Relaxed structures from a DFT study of Mg on S's site in free-standing monolayer 2H-WS2

They can include metastable forms and reference structures, such as a clean host or a free molecule. Learned potentials proposed many of the starting structures, and made any amorphous part.

A slab (MgS71W36, charge -2), relaxed in r2SCAN+rVV10:
108
Lattice="19.0199 0 0 -9.5099 16.4717 0 0 0 19" pbc="T T F"
S 0.002 1.828 7.782
S 3.215 1.805 7.765
S 6.354 1.827 7.825
S 9.512 1.828 7.839
S 12.67 1.827 7.825
S 15.809 1.806 7.765
S -1.585 4.622 7.765
S 1.588 4.622 7.765
S 4.763 4.577 7.822
S 7.929 4.573 7.842
S 11.094 4.573 7.842
S 14.261 4.577 7.822
S -3.173 7.33 7.825
S 0.002 7.343 7.809
S 3.176 7.33 7.825
S 6.343 7.321 7.842
S 9.512 7.319 7.848
S 12.681 7.321 7.842
S -4.753 10.064 7.84
S -1.584 10.073 7.831
S 1.587 10.073 7.831
S 4.756 10.064 7.839
S 7.925 10.062 7.842
S 11.098 10.062 7.842
S -6.331 12.8 7.825
S -3.16 12.804 7.831
S 0.002 12.809 7.834
S 3.164 12.804 7.831
S 6.335 12.8 7.825
S 9.512 12.803 7.822
S -7.882 15.529 7.765
S -4.733 15.543 7.809
S 4.736 15.543 7.809
S 7.886 15.529 7.765
S -1.575 15.55 7.831
S 1.579 15.551 7.831
W 1.624 2.764 9.28
W 17.4 2.765 9.281
W 0.002 5.495 9.345
W 9.511 16.427 9.281
W -6.333 16.467 9.345
W 6.337 16.466 9.345
W 4.753 2.732 9.368
W 7.926 2.739 9.4
W 11.098 2.739 9.4
W 14.27 2.732 9.368
W -3.157 5.491 9.368
W 3.16 5.491 9.368
W 6.338 5.487 9.396
W 9.512 5.487 9.407
W 12.685 5.487 9.396
W -4.749 8.235 9.4
W -1.582 8.242 9.385
W 1.585 8.242 9.385
W 4.753 8.235 9.4
W 7.925 8.235 9.407
W 11.098 8.235 9.407
W -6.335 10.982 9.4
W -3.165 10.981 9.399
W 0.002 10.982 9.396
W 3.169 10.981 9.398
W 6.339 10.982 9.4
W 9.512 10.983 9.396
W -7.915 13.733 9.368
W -4.746 13.722 9.385
W -1.581 13.723 9.396
W 1.585 13.723 9.396
W 4.75 13.722 9.385
W 7.919 13.733 9.368
W -3.162 16.465 9.385
W 0.002 16.466 9.399
W 3.166 16.465 9.385
S 3.112 1.824 10.911
S 6.325 1.822 10.949
S 12.699 1.822 10.949
S 15.912 1.824 10.911
S -1.55 4.524 10.911
S 1.553 4.524 10.911
S 4.737 4.562 10.935
S 14.287 4.562 10.935
S -3.154 7.307 10.949
S 0.002 7.304 10.93
S 3.158 7.307 10.949
S -6.342 12.827 10.949
S 6.345 12.827 10.949
S 9.512 12.833 10.935
S -7.95 15.608 10.911
S -4.766 15.562 10.93
S 4.769 15.562 10.93
S 7.953 15.608 10.911
S 9.512 1.824 10.962
S 7.92 4.57 10.963
S 11.104 4.57 10.963
S 6.335 7.315 10.963
S 9.512 7.319 10.968
S 12.689 7.315 10.963
S -4.75 10.066 10.962
S -1.581 10.062 10.958
S 1.585 10.062 10.958
S 4.753 10.066 10.962
S 7.927 10.072 10.963
S 11.097 10.072 10.963
S -3.169 12.813 10.958
S 0.002 12.809 10.96
S 3.173 12.813 10.958
S -1.586 15.554 10.958
S 1.59 15.554 10.958
Mg 0.003 1.828 11.235

A slab (MgS71W36, charge +2), relaxed in HSE06:
108
Lattice="18.9535 0 0 -9.4768 16.4142 0 0 0 19" pbc="T T F"
S 0 1.814 7.505
S 3.165 1.837 7.573
S 6.316 1.83 7.633
S 9.477 1.828 7.642
S 12.638 1.83 7.633
S 15.789 1.837 7.573
S -1.6 4.558 7.586
S 1.6 4.558 7.586
S 4.745 4.563 7.639
S 7.899 4.56 7.646
S 11.055 4.56 7.646
S 14.209 4.563 7.638
S -3.169 7.283 7.64
S 0 7.293 7.627
S 3.169 7.283 7.64
S 6.322 7.293 7.647
S 9.477 7.293 7.649
S 12.632 7.293 7.647
S -4.745 10.025 7.642
S -1.583 10.024 7.634
S 1.584 10.024 7.634
S 4.745 10.024 7.642
S 7.9 10.026 7.644
S 11.054 10.026 7.644
S -6.328 12.763 7.632
S -3.163 12.761 7.631
S 0 12.763 7.631
S 3.163 12.761 7.631
S 6.328 12.763 7.632
S 9.477 12.758 7.633
S -7.925 15.492 7.585
S -4.741 15.5 7.619
S -1.58 15.504 7.63
S 1.58 15.503 7.63
S 4.742 15.499 7.619
S 7.925 15.492 7.585
W 0 0.049 9.11
W 3.124 0.016 9.148
W 15.83 0.016 9.148
W -1.537 2.707 9.077
W 1.537 2.707 9.077
W 6.309 0.002 9.184
W 9.477 -0.001 9.192
W 12.645 0.002 9.184
W 4.72 2.734 9.185
W 7.892 2.735 9.201
W 11.062 2.735 9.201
W 14.234 2.734 9.185
W 0 5.437 9.157
W 3.161 5.454 9.196
W 6.32 5.469 9.206
W 9.477 5.469 9.208
W 12.634 5.469 9.206
W 15.793 5.454 9.196
W -1.582 8.195 9.192
W 1.582 8.195 9.192
W 4.74 8.201 9.205
W 7.898 8.206 9.208
W 11.056 8.206 9.208
W 14.214 8.201 9.204
W -3.162 10.939 9.194
W 0 10.936 9.19
W 3.162 10.939 9.194
W 6.323 10.945 9.2
W 9.477 10.943 9.202
W 12.631 10.945 9.2
W -4.748 13.679 9.184
W -1.583 13.677 9.188
W 1.583 13.677 9.188
W 4.748 13.679 9.184
W 7.909 13.69 9.186
W 11.045 13.69 9.186
S 3.079 1.813 10.705
S 6.299 1.818 10.749
S 12.655 1.818 10.749
S 15.875 1.814 10.704
S -1.539 4.506 10.732
S 1.539 4.506 10.731
S 0 7.267 10.734
S -1.579 10.024 10.749
S 1.579 10.024 10.749
S -6.326 12.781 10.749
S -3.165 12.77 10.746
S 0 12.765 10.745
S 3.165 12.771 10.746
S 6.326 12.781 10.749
S -4.77 15.516 10.725
S -1.588 15.501 10.746
S 1.588 15.501 10.746
S 4.77 15.516 10.725
S -7.932 15.564 10.708
S 7.933 15.564 10.708
S 9.477 1.818 10.756
S 4.738 4.547 10.756
S 14.216 4.547 10.756
S 7.897 4.553 10.765
S 11.057 4.553 10.765
S -3.154 7.283 10.755
S 3.154 7.283 10.756
S 6.318 7.293 10.767
S 9.477 7.294 10.768
S 12.636 7.293 10.767
S -4.739 10.033 10.757
S 4.74 10.033 10.757
S 7.898 10.035 10.764
S 11.056 10.035 10.764
S 9.477 12.776 10.753
Mg 0 2.589 11.495

A slab (MgS71W36, charge +1, net moment 1 μB), relaxed in HSE06:
108
Lattice="18.9535 0 0 -9.4768 16.4142 0 0 0 19" pbc="T T F"
S 0 1.827 7.598
S 3.205 1.812 7.63
S 15.749 1.812 7.63
S 6.333 1.82 7.703
S 9.477 1.819 7.715
S 12.621 1.82 7.703
S -1.592 4.572 7.662
S 1.592 4.572 7.662
S 4.749 4.566 7.711
S 7.902 4.563 7.723
S 11.052 4.563 7.723
S 14.204 4.566 7.711
S -3.168 7.285 7.728
S 0 7.286 7.721
S 3.169 7.285 7.728
S 6.324 7.299 7.735
S 9.477 7.301 7.739
S 12.63 7.299 7.735
S -4.747 10.026 7.739
S -1.583 10.017 7.73
S 1.583 10.017 7.73
S 4.747 10.025 7.739
S 7.902 10.034 7.744
S 11.052 10.034 7.744
S 0 12.749 7.722
S -6.333 12.765 7.732
S -3.162 12.751 7.723
S 3.162 12.75 7.723
S 6.333 12.765 7.732
S 9.477 12.768 7.739
S -7.928 15.501 7.688
S -4.731 15.484 7.699
S -1.576 15.489 7.71
S 1.576 15.489 7.71
S 4.731 15.484 7.699
S 7.928 15.501 7.688
W 1.608 2.686 9.136
W 17.345 2.685 9.136
W 3.148 0.011 9.228
W 15.806 0.011 9.228
W 0 0.086 9.216
W 4.74 2.728 9.25
W 14.214 2.727 9.25
W 0 5.43 9.241
W 7.898 2.731 9.274
W 11.055 2.731 9.274
W 3.161 5.447 9.269
W 15.792 5.447 9.269
W 6.322 5.467 9.284
W 9.477 5.47 9.288
W 12.632 5.467 9.284
W -1.581 8.187 9.284
W 1.582 8.187 9.284
W 4.74 8.198 9.295
W 7.899 8.208 9.3
W 11.055 8.208 9.3
W 14.214 8.198 9.295
W -3.16 10.933 9.29
W 0 10.928 9.286
W 3.161 10.933 9.29
W 6.323 10.947 9.299
W 9.477 10.95 9.304
W 12.631 10.947 9.299
W -7.908 13.7 9.287
W -4.742 13.675 9.276
W -1.581 13.669 9.276
W 1.581 13.669 9.276
W 4.743 13.675 9.276
W 7.908 13.7 9.287
W -3.158 16.409 9.261
W 0 16.406 9.27
W 3.159 16.409 9.261
S 3.122 1.808 10.783
S 6.309 1.815 10.821
S 9.477 1.814 10.831
S 12.645 1.815 10.82
S 15.832 1.808 10.783
S -1.549 4.47 10.801
S 1.549 4.47 10.801
S 4.739 4.538 10.826
S 7.897 4.548 10.841
S 11.056 4.548 10.841
S 14.214 4.538 10.826
S -3.154 7.266 10.841
S 0 7.25 10.823
S 3.155 7.266 10.841
S -1.578 10.013 10.844
S 1.579 10.013 10.844
S -6.323 12.787 10.846
S -3.161 12.766 10.838
S 0 12.76 10.836
S 3.162 12.766 10.838
S 6.323 12.787 10.845
S -4.755 15.514 10.809
S -1.584 15.499 10.827
S 1.584 15.499 10.827
S 4.755 15.514 10.809
S -7.92 15.587 10.803
S 7.92 15.587 10.803
S 6.318 7.285 10.853
S 9.477 7.289 10.856
S 12.636 7.285 10.853
S -4.739 10.027 10.852
S 4.739 10.027 10.852
S 7.897 10.034 10.861
S 11.057 10.034 10.861
S 9.477 12.788 10.854
Mg 0 2.384 11.402

A slab (MgS71W36, charge +1, net moment 1 μB), relaxed in HSE06:
108
Lattice="18.9535 0 0 -9.4768 16.4142 0 0 0 19" pbc="T T F"
S 0.009 1.818 7.6
S 1.599 4.604 7.632
S 7.87 15.464 7.633
S 3.184 1.824 7.664
S 6.321 1.834 7.733
S 9.483 1.83 7.745
S 12.648 1.834 7.737
S 15.815 1.847 7.692
S -1.589 4.529 7.692
S 4.757 4.562 7.716
S 7.91 4.559 7.741
S 11.068 4.558 7.75
S 14.223 4.555 7.744
S -3.161 7.279 7.737
S -0.006 7.308 7.704
S 3.17 7.307 7.708
S 6.33 7.294 7.73
S 9.488 7.289 7.746
S -4.741 10.022 7.745
S -1.588 10.033 7.729
S 1.576 10.037 7.717
S 4.741 10.029 7.721
S 7.904 10.021 7.73
S 11.063 10.02 7.742
S 9.484 12.75 7.717
S -6.326 12.76 7.733
S -3.167 12.766 7.736
S -0.008 12.771 7.728
S 3.152 12.766 7.717
S 6.314 12.751 7.709
S -7.887 15.481 7.666
S -4.739 15.502 7.725
S -1.583 15.509 7.736
S 1.573 15.509 7.729
S 4.724 15.501 7.704
S 12.643 7.286 7.75
W 1.558 2.782 9.136
W 9.424 16.412 9.139
W 3.129 0.017 9.244
W 15.816 0 9.232
W -1.498 2.687 9.219
W 0.011 5.452 9.232
W 6.308 0.008 9.289
W 9.476 0.002 9.295
W 12.641 0.001 9.281
W 4.725 2.746 9.273
W 7.897 2.737 9.301
W 11.069 2.734 9.304
W 14.246 2.73 9.292
W -3.138 5.447 9.292
W 3.159 5.473 9.254
W 6.323 5.473 9.289
W 9.485 5.468 9.307
W 12.648 5.464 9.31
W -4.731 8.196 9.305
W -1.578 8.201 9.281
W 1.582 8.206 9.266
W 4.741 8.207 9.28
W 7.902 8.204 9.295
W 11.063 8.202 9.307
W -3.162 10.942 9.296
W -0.002 10.942 9.282
W 3.159 10.943 9.277
W 6.32 10.941 9.28
W 9.478 10.938 9.29
W 12.634 10.943 9.302
W -4.751 13.683 9.289
W -1.586 13.682 9.291
W 1.579 13.68 9.282
W 4.741 13.677 9.266
W 7.896 13.678 9.255
W 11.04 13.686 9.274
S 3.071 1.838 10.803
S 6.296 1.831 10.846
S 15.887 1.796 10.807
S -1.509 4.492 10.806
S 1.554 4.53 10.787
S 4.726 4.566 10.83
S 0.008 7.27 10.814
S 3.153 7.287 10.826
S 6.314 7.297 10.848
S -1.575 10.025 10.844
S 1.58 10.024 10.833
S 4.737 10.032 10.837
S 7.894 10.033 10.848
S -6.335 12.782 10.847
S -3.168 12.773 10.85
S 0 12.766 10.842
S 3.165 12.769 10.833
S 6.322 12.775 10.826
S 9.465 12.774 10.831
S -4.772 15.522 10.827
S -1.589 15.507 10.85
S 1.587 15.501 10.844
S 4.764 15.508 10.814
S 7.909 15.54 10.787
S -7.955 15.573 10.804
S 9.48 1.822 10.858
S 12.663 1.814 10.85
S 14.241 4.544 10.859
S 7.895 4.56 10.859
S 11.066 4.553 10.867
S -3.137 7.276 10.851
S 9.478 7.294 10.863
S 12.646 7.289 10.867
S -4.735 10.029 10.858
S 11.054 10.033 10.859
Mg 0.483 1.55 11.4

A slab (MgS71W36, net moment 2 μB), relaxed in HSE06:
108
Lattice="18.9535 0 0 -9.4768 16.4142 0 0 0 19" pbc="T T F"
S 0 1.829 7.676
S 3.191 1.821 7.706
S 15.763 1.821 7.706
S -1.588 4.596 7.706
S 1.589 4.596 7.706
S -7.875 15.484 7.706
S 7.875 15.484 7.706
S 6.325 1.832 7.771
S 9.477 1.831 7.784
S 12.629 1.832 7.771
S 4.746 4.569 7.769
S 7.9 4.566 7.785
S 11.054 4.566 7.785
S 14.208 4.569 7.769
S -3.165 7.304 7.771
S 0 7.314 7.759
S 3.166 7.304 7.771
S 6.321 7.302 7.785
S 9.477 7.3 7.79
S 12.633 7.302 7.785
S -4.74 10.035 7.784
S -1.581 10.04 7.776
S 1.581 10.04 7.776
S 4.741 10.035 7.784
S 7.898 10.033 7.785
S 11.056 10.033 7.785
S -6.317 12.764 7.771
S -3.156 12.768 7.776
S 0 12.772 7.779
S 3.157 12.768 7.776
S 6.318 12.764 7.771
S 9.477 12.763 7.769
S -4.726 15.5 7.759
S -1.575 15.507 7.776
S 1.576 15.507 7.776
S 4.727 15.5 7.759
W 0 -0.001 9.211
W -1.584 2.744 9.21
W 1.585 2.744 9.21
W 3.147 0.012 9.285
W 6.317 0.007 9.326
W 9.477 0.005 9.338
W 12.637 0.007 9.326
W 15.807 0.012 9.285
W 4.729 2.739 9.314
W 7.895 2.741 9.34
W 11.059 2.741 9.34
W 14.225 2.739 9.314
W -3.152 5.47 9.314
W 0 5.463 9.285
W 3.153 5.47 9.314
W 6.317 5.476 9.339
W 9.477 5.476 9.346
W 12.637 5.476 9.339
W -4.737 8.21 9.34
W -1.58 8.21 9.326
W 1.581 8.21 9.326
W 4.737 8.21 9.34
W 7.897 8.212 9.347
W 11.057 8.212 9.347
W -3.159 10.948 9.338
W 0 10.947 9.335
W 3.159 10.948 9.338
W 9.477 10.949 9.339
W -6.319 10.95 9.34
W 6.319 10.95 9.34
W -7.9 13.693 9.314
W -4.74 13.684 9.327
W -1.58 13.684 9.335
W 1.581 13.684 9.335
W 4.741 13.684 9.327
W 7.9 13.693 9.314
S 3.096 1.825 10.844
S 15.858 1.825 10.844
S -1.544 4.512 10.844
S 1.544 4.512 10.844
S -7.925 15.564 10.844
S 7.925 15.564 10.844
S 6.3 1.828 10.886
S 9.477 1.827 10.897
S 12.654 1.828 10.886
S 4.724 4.556 10.88
S 7.893 4.562 10.901
S 11.061 4.562 10.901
S 14.23 4.556 10.88
S -3.149 7.285 10.886
S 0 7.276 10.866
S 3.149 7.285 10.886
S 6.313 7.297 10.901
S 9.477 7.3 10.905
S 12.641 7.297 10.901
S -4.737 10.037 10.897
S -1.578 10.03 10.892
S 1.578 10.03 10.892
S 4.737 10.037 10.897
S 7.898 10.041 10.901
S 11.056 10.041 10.901
S -6.326 12.788 10.886
S -3.163 12.776 10.892
S 0 12.772 10.893
S 3.164 12.776 10.892
S 6.326 12.788 10.886
S 9.477 12.788 10.88
S -4.759 15.519 10.866
S -1.585 15.509 10.892
S 1.586 15.509 10.892
S 4.759 15.519 10.866
Mg 0 1.83 11.324

A slab (MgS71W36, charge -1, net moment 1 μB), relaxed in HSE06:
108
Lattice="18.9535 0 0 -9.4768 16.4142 0 0 0 19" pbc="T T F"
S -0.001 1.83 7.734
S 3.22 1.802 7.731
S 15.727 1.803 7.725
S -1.589 4.6 7.741
S -7.867 15.488 7.747
S 6.338 1.821 7.795
S 9.476 1.822 7.807
S 12.613 1.822 7.792
S 1.583 4.575 7.757
S 4.747 4.565 7.801
S 7.899 4.563 7.813
S 11.047 4.564 7.81
S 14.198 4.57 7.79
S -3.166 7.304 7.8
S 0.002 7.295 7.799
S 3.164 7.293 7.809
S 6.319 7.301 7.821
S 9.473 7.303 7.822
S 12.629 7.305 7.814
S -4.741 10.033 7.816
S -1.577 10.028 7.81
S 1.584 10.026 7.814
S 4.743 10.03 7.823
S 7.898 10.038 7.825
S 11.053 10.038 7.821
S -6.316 12.763 7.806
S -3.15 12.755 7.806
S 0.005 12.757 7.81
S 3.159 12.757 7.812
S 6.323 12.768 7.812
S 9.477 12.774 7.812
S -4.709 15.485 7.781
S -1.567 15.492 7.801
S 1.574 15.492 7.802
S 4.721 15.489 7.788
S 7.883 15.5 7.757
W 17.308 2.729 9.231
W 0.028 0.016 9.271
W 3.182 0.005 9.314
W 15.782 0.02 9.316
W 1.634 2.691 9.253
W 4.747 2.725 9.34
W 14.202 2.732 9.332
W -0.008 5.447 9.325
W 3.153 5.458 9.348
W 15.792 5.469 9.336
W 7.9 2.733 9.366
W 11.052 2.735 9.364
W 6.318 5.47 9.369
W 9.474 5.474 9.374
W 12.63 5.474 9.362
W -4.738 8.207 9.37
W -1.58 8.2 9.36
W 1.58 8.198 9.365
W 4.736 8.203 9.378
W 7.896 8.213 9.381
W 11.054 8.214 9.378
W -6.317 10.949 9.374
W -3.155 10.939 9.37
W 0.002 10.935 9.37
W 3.159 10.939 9.376
W 6.32 10.951 9.38
W 9.477 10.955 9.378
W -7.891 13.698 9.353
W -4.73 13.675 9.357
W -1.574 13.672 9.365
W 1.581 13.673 9.367
W 4.738 13.679 9.362
W 7.901 13.703 9.357
W -3.147 16.408 9.351
W 0.002 16.409 9.363
W 3.152 16.411 9.352
S 3.135 1.803 10.886
S 6.313 1.816 10.912
S 9.478 1.819 10.923
S 12.642 1.822 10.909
S 15.822 1.827 10.877
S -1.57 4.492 10.871
S 1.552 4.477 10.876
S 4.729 4.544 10.908
S 7.894 4.555 10.928
S 11.058 4.557 10.925
S 14.219 4.552 10.899
S -3.153 7.276 10.916
S -0.003 7.26 10.902
S 3.148 7.271 10.923
S 6.314 7.291 10.934
S 9.476 7.297 10.935
S 12.637 7.293 10.928
S -4.736 10.031 10.929
S -1.577 10.019 10.926
S 1.578 10.019 10.929
S 4.738 10.031 10.935
S 7.899 10.042 10.937
S 11.057 10.042 10.935
S -6.318 12.786 10.92
S -3.156 12.766 10.923
S 0.002 12.762 10.926
S 3.162 12.769 10.927
S 6.327 12.792 10.925
S 9.48 12.798 10.919
S -4.738 15.507 10.897
S -1.578 15.498 10.919
S 1.584 15.501 10.92
S 4.749 15.516 10.898
S -7.898 15.571 10.885
S 7.925 15.586 10.881
Mg -0.046 1.932 11.275

A slab (MgS71W36, charge -2), relaxed in HSE06:
108
Lattice="18.9535 0 0 -9.4768 16.4142 0 0 0 19" pbc="T T F"
S 0.001 1.824 7.799
S 3.207 1.8 7.775
S 6.333 1.821 7.832
S 9.478 1.823 7.846
S 12.624 1.821 7.832
S 15.75 1.8 7.777
S -1.581 4.612 7.776
S 1.582 4.612 7.776
S 4.746 4.564 7.83
S 7.901 4.559 7.847
S 11.054 4.559 7.847
S 14.209 4.564 7.83
S -3.163 7.309 7.832
S 0.001 7.317 7.821
S 3.164 7.309 7.832
S 6.32 7.298 7.847
S 12.636 7.298 7.847
S -4.736 10.032 7.846
S -1.578 10.04 7.839
S 1.58 10.04 7.839
S 4.738 10.032 7.846
S 7.896 10.029 7.847
S 11.059 10.029 7.847
S -6.308 12.757 7.832
S -3.15 12.762 7.839
S 0.001 12.767 7.843
S 3.152 12.763 7.839
S 6.31 12.757 7.832
S 9.478 12.759 7.83
S -7.853 15.475 7.776
S -4.718 15.492 7.821
S -1.57 15.498 7.839
S 1.573 15.498 7.839
S 4.721 15.492 7.822
S 7.854 15.474 7.776
S 9.478 7.295 7.853
W 1.626 2.761 9.286
W 17.331 2.762 9.288
W 9.477 16.363 9.288
W 4.741 2.726 9.372
W 7.898 2.733 9.402
W 11.058 2.733 9.402
W 14.215 2.726 9.372
W -3.15 5.478 9.372
W 0 5.477 9.352
W 3.152 5.478 9.372
W 6.317 5.471 9.398
W 9.478 5.47 9.407
W 12.638 5.471 9.398
W -4.735 8.209 9.402
W -1.578 8.215 9.389
W 1.58 8.215 9.389
W 4.736 8.209 9.402
W 7.897 8.208 9.407
W 11.058 8.208 9.407
W -6.314 10.945 9.402
W -3.155 10.945 9.402
W 0.001 10.946 9.4
W 3.157 10.945 9.402
W 6.316 10.945 9.402
W 9.478 10.945 9.398
W -7.887 13.683 9.372
W -4.73 13.675 9.389
W -1.576 13.678 9.4
W 1.578 13.678 9.4
W 4.732 13.675 9.389
W 7.889 13.683 9.372
W -6.312 16.412 9.352
W -3.151 16.41 9.389
W 0.001 16.411 9.402
W 3.154 16.41 9.389
W 6.315 16.412 9.352
S 3.11 1.823 10.912
S 6.305 1.819 10.948
S 12.651 1.82 10.948
S 15.846 1.824 10.913
S -1.553 4.517 10.913
S 1.555 4.516 10.912
S 4.723 4.55 10.933
S 14.233 4.55 10.934
S -3.147 7.286 10.948
S 0.001 7.282 10.93
S 3.149 7.285 10.948
S -6.32 12.782 10.948
S 6.322 12.781 10.948
S 9.478 12.786 10.933
S -7.921 15.547 10.913
S -4.749 15.509 10.93
S 4.751 15.51 10.931
S 7.923 15.546 10.914
S 9.478 1.821 10.96
S 7.892 4.557 10.96
S 11.063 4.557 10.96
S 6.313 7.292 10.96
S 9.478 7.295 10.964
S 12.642 7.292 10.96
S -4.735 10.033 10.96
S -1.576 10.029 10.957
S 1.578 10.029 10.957
S 4.736 10.033 10.96
S 7.899 10.038 10.96
S 11.057 10.038 10.96
S -3.159 12.77 10.957
S 0.001 12.767 10.959
S 3.161 12.77 10.957
S -1.581 15.502 10.957
S 1.583 15.502 10.957
Mg 0.002 1.824 11.225

A slab (MgS71W36, charge +2), relaxed in rev-vdW-DF2:
108
Lattice="19.0394 0 0 -9.5197 16.4886 0 0 0 19" pbc="T T F"
S -0.005 1.835 7.492
S 3.184 1.849 7.574
S 6.344 1.845 7.63
S 9.521 1.84 7.635
S 12.697 1.842 7.625
S 15.874 1.86 7.578
S -1.607 4.559 7.578
S 1.603 4.578 7.561
S 4.769 4.582 7.626
S 7.937 4.583 7.636
S 11.107 4.583 7.636
S 14.275 4.583 7.627
S -3.18 7.319 7.625
S -0.003 7.325 7.612
S 3.18 7.322 7.621
S 6.352 7.328 7.633
S 9.522 7.327 7.638
S 12.691 7.327 7.636
S -4.766 10.072 7.634
S -1.592 10.074 7.623
S 1.589 10.073 7.621
S 4.765 10.073 7.63
S 7.936 10.072 7.633
S 11.106 10.072 7.636
S -6.359 12.82 7.631
S -3.18 12.823 7.627
S -0.002 12.826 7.624
S 3.177 12.824 7.621
S 6.355 12.821 7.621
S 9.523 12.816 7.627
S -7.943 15.555 7.575
S -4.761 15.573 7.621
S -1.589 15.579 7.627
S 1.586 15.578 7.623
S 4.761 15.577 7.611
S 7.944 15.56 7.562
W -0.003 0.05 9.084
W -1.537 2.719 9.121
W 1.542 2.726 9.083
W 3.142 0.018 9.165
W 6.339 0.008 9.201
W 9.52 0.004 9.204
W 12.701 0.007 9.194
W 15.902 0.023 9.156
W 4.748 2.756 9.202
W 7.931 2.752 9.213
W 11.113 2.751 9.21
W 14.297 2.751 9.197
W -0.002 5.453 9.156
W 3.165 5.48 9.19
W 6.349 5.498 9.211
W 9.522 5.497 9.216
W 12.695 5.495 9.212
W 15.873 5.479 9.197
W -1.589 8.234 9.195
W 1.587 8.233 9.192
W 4.759 8.239 9.206
W 7.935 8.243 9.213
W 11.107 8.242 9.216
W 14.281 8.237 9.21
W -3.176 10.99 9.204
W -0.001 10.988 9.197
W 3.175 10.991 9.199
W 6.351 10.996 9.206
W 9.52 10.989 9.211
W 12.689 10.993 9.213
W -4.771 13.743 9.201
W -1.591 13.743 9.2
W 1.59 13.743 9.197
W 4.77 13.745 9.192
W 11.093 13.747 9.202
W 7.943 13.755 9.19
S 15.941 1.83 10.734
S -1.547 4.516 10.734
S 1.543 4.515 10.728
S 7.967 15.642 10.727
S 3.109 1.824 10.753
S 6.335 1.834 10.781
S 9.524 1.832 10.784
S 12.712 1.83 10.776
S 4.752 4.585 10.777
S 7.933 4.581 10.791
S 11.111 4.578 10.791
S 14.29 4.574 10.78
S -3.162 7.312 10.777
S 0 7.29 10.751
S 3.163 7.313 10.772
S 6.344 7.329 10.788
S 9.52 7.328 10.793
S 12.697 7.325 10.791
S -4.758 10.073 10.784
S -1.584 10.067 10.773
S 1.585 10.067 10.77
S 4.759 10.077 10.778
S 7.931 10.078 10.788
S 11.106 10.076 10.791
S -6.354 12.834 10.781
S -3.178 12.828 10.776
S 0.001 12.824 10.771
S 3.18 12.83 10.77
S 6.354 12.841 10.772
S 9.512 12.829 10.777
S -7.959 15.634 10.755
S -4.785 15.587 10.76
S -1.592 15.575 10.776
S 1.596 15.575 10.773
S 4.792 15.592 10.75
Mg 0.63 1.472 11.508

A slab (MgS71W36, charge +1, net moment 1 μB), relaxed in rev-vdW-DF2:
108
Lattice="19.0394 0 0 -9.5197 16.4886 0 0 0 19" pbc="T T F"
S 0 1.843 7.587
S 3.221 1.828 7.617
S 15.819 1.828 7.618
S -1.6 4.594 7.65
S 1.6 4.595 7.648
S 6.363 1.835 7.692
S 9.52 1.835 7.705
S 12.677 1.835 7.692
S 4.771 4.594 7.7
S 7.938 4.59 7.713
S 11.102 4.59 7.713
S 14.269 4.593 7.7
S -3.182 7.324 7.717
S 0 7.323 7.711
S 3.183 7.324 7.716
S 6.352 7.34 7.725
S 9.52 7.341 7.728
S 12.687 7.339 7.725
S -4.768 10.078 7.73
S -1.591 10.068 7.72
S 1.59 10.068 7.72
S 4.769 10.078 7.729
S 7.938 10.087 7.734
S 11.102 10.087 7.734
S -6.362 12.83 7.722
S -3.177 12.815 7.714
S 0 12.814 7.713
S 3.176 12.815 7.714
S 6.362 12.83 7.722
S 9.52 12.835 7.73
S -7.963 15.58 7.68
S -4.753 15.561 7.69
S -1.583 15.566 7.701
S 1.583 15.566 7.701
S 4.752 15.561 7.69
S 7.963 15.58 7.679
W 1.618 2.703 9.142
W 17.423 2.7 9.144
W 3.162 0.021 9.235
W 15.878 0.021 9.235
W -0.001 0.099 9.227
W 0 5.453 9.246
W 6.347 0.003 9.268
W 9.52 -0.001 9.278
W 12.692 0.003 9.268
W 4.762 2.747 9.256
W 14.277 2.746 9.257
W 7.934 2.751 9.281
W 11.105 2.751 9.281
W 3.174 5.478 9.273
W 6.351 5.5 9.29
W 9.52 5.502 9.295
W 12.689 5.499 9.29
W 15.866 5.477 9.274
W -1.589 8.229 9.291
W 1.589 8.229 9.291
W 4.761 8.241 9.302
W 14.279 8.241 9.303
W 7.934 8.252 9.307
W 11.105 8.252 9.307
W -6.352 11.004 9.307
W -3.175 10.989 9.297
W 0 10.983 9.293
W 3.175 10.989 9.297
W 6.352 11.004 9.306
W 9.52 11.006 9.311
W -4.764 13.744 9.284
W -1.588 13.738 9.284
W 1.588 13.738 9.284
W 4.764 13.744 9.284
W -7.943 13.77 9.295
W 7.942 13.77 9.295
S 3.137 1.825 10.808
S 6.338 1.831 10.845
S 12.701 1.831 10.845
S 15.902 1.824 10.809
S -1.554 4.49 10.82
S 1.555 4.491 10.819
S 4.76 4.567 10.848
S 14.28 4.566 10.849
S 0 7.284 10.845
S -4.777 15.592 10.834
S 4.777 15.592 10.834
S -7.955 15.666 10.829
S 7.954 15.665 10.829
S 9.52 1.83 10.855
S 7.933 4.577 10.865
S 11.106 4.576 10.866
S -3.168 7.303 10.865
S 3.168 7.303 10.865
S 6.346 7.325 10.876
S 9.52 7.33 10.88
S 12.693 7.325 10.877
S -4.76 10.078 10.877
S -1.585 10.064 10.869
S 1.585 10.064 10.868
S 4.76 10.078 10.876
S 7.933 10.087 10.885
S 11.106 10.087 10.885
S -3.176 12.831 10.863
S 0 12.823 10.861
S 3.176 12.83 10.863
S -6.352 12.852 10.871
S 6.351 12.851 10.87
S 9.52 12.853 10.878
S -1.591 15.576 10.852
S 1.591 15.576 10.852
Mg 0.004 2.308 11.413
